{"formula": "CaAg2GaF8", "sg": "P2/m", "xc": "r2SCAN", "volume magnetization μ_0M [T]": 0.067}
{"formula": "hexagonal Sb3Sn3Ti10", "sg": "P-62m", "xc": "r2SCAN", "volume magnetization μ_0M [T]": 0.090, "spin polarisation at the Fermi level [%]": -1}
{"formula": "orthorhombic ScSi2Y3", "sg": "Immm", "xc": "r2SCAN", "volume magnetization μ_0M [T]": 0.12, "spin polarisation at the Fermi level [%]": 37}
{"formula": "rhombohedral Ba6CuIr", "sg": "R-3", "xc": "r2SCAN", "volume magnetization μ_0M [T]": 0.018, "spin polarisation at the Fermi level [%]": -12}
{"formula": "orthorhombic Ag3Cl8W", "sg": "C222", "xc": "r²SCAN+U+rVV10", "volume magnetization μ_0M [T]": 0.038}
{"formula": "orthorhombic CoCrP2", "sg": "Pmn21", "xc": "r2SCAN", "volume magnetization μ_0M [T]": 0.52, "spin polarisation at the Fermi level [%]": -46}
{"formula": "cubic AlIrMnNi", "sg": "F-43m", "xc": "r2SCAN", "volume magnetization μ_0M [T]": 1.11, "spin polarisation at the Fermi level [%]": 56}
{"formula": "triclinic FGdO3Se", "sg": "P-1", "xc": "r2SCAN", "volume magnetization μ_0M [T]": 0.80}